First-principles data

BN [F-43m], P on N's site, neutral by DFT (PBEsol) -> shortest P–B distance around P (×4) 1.77 Å, force constant k of the P–B stretch (4 nearest B atoms) 24.7 eV/Å²